Task: estimate the r2SCAN+rVV10 result for monoclinic ThCl2F2 (P21/m).
Answer: density 5.77 g/cm³ and cohesive energy 5.67 eV/atom